First-principles data

Crystal	Space group	Case	Theory	Eg (r2SCAN starting point of G0W0) [eV]
rhombohedral CuFeO3	R-3	start: r²SCAN	DFT (r2SCAN)	0.43
tetragonal Mg4VO5	I4/m	start: r²SCAN	DFT (r2SCAN)	2.04
double perovskite strontium copper tellurate	-	start: r²SCAN	DFT (r2SCAN)	1.14
triclinic copper(II) metavanadate	P-1	start: r²SCAN	DFT (r2SCAN)	1.44